First-principles data

We ran DFT-r2SCAN on Rb3KBe2Pb2 in Pm and found that its Be-site bond length averaged over the 2 nearest neighbours is 2.420 Å.